Simulation summary

When a B-for-Si substitution adjacent to a vacancy on the O sublattice in α-quartz silicon(IV) oxide (net spin 1 μB at charge 0 and 0 μB at charge -1) is calculated with r²SCAN (remark: the pair isn't bound at some charges; such energies were too low in their lab check), the vertical photoluminescence energy for electron capture at charge 0 is 0.44 eV, the vertical electron photoionization energy of the defect in charge state -1 is 4.99 eV, the vertical emission energy for recombination of a valence band hole with the defect in charge state -1 is 1.62 eV and the vertical excitation energy from the VBM to the defect level, initial charge state 0 is 6.16 eV.

When a Pt-for-Ga substitution in monoclinic indium gallium zinc oxide [#10] (with its cations ordered, net spin 0 μB at charge +1 and 1 μB at charge 0) is calculated with DD-r²SCAN (remark: a lower electronic state was found; such values missed their lab check), the vertical photoluminescence energy for electron capture at charge +1 is 1.16 eV, the vertical electron photoionization energy of the defect in charge state 0 is 3.52 eV, the vertical emission energy for recombination of a valence band hole with the defect in charge state 0 is 0.56 eV and the vertical excitation energy from the VBM to the defect level, initial charge state +1 is 2.92 eV.

When Mg on Si's site in 4H-SiC [P63mc] (on the quasi-cubic site of Si, net spin 2 μB at charge 0 and 1 μB at charge -1) is calculated with HSE (remark: such energies were too low in their lab check), the vertical photoluminescence energy for electron capture at charge 0 is 2.15 eV, the vertical electron photoionization energy of the defect in charge state -1 is 2.75 eV, the vertical emission energy for recombination of a valence band hole with the defect in charge state -1 is 0.39 eV and the vertical excitation energy from the VBM to the defect level, initial charge state 0 is 0.99 eV.

We ran r²SCAN on Te on O's site in monoclinic HfO2 [P21/c] (on the O site with 3 Hf neighbours at a mean 2.08 Å, net spin 1 μB at charge +1 and 0 μB at charge 0) (remark: it has rearranged away from the named sites; one charge is never the lowest (negative U); such energies were too low in their lab check) and found that its vertical photoluminescence energy for electron capture at charge +1 is 1.55 eV and its vertical electron photoionization energy of the defect in charge state 0 is 3.48 eV.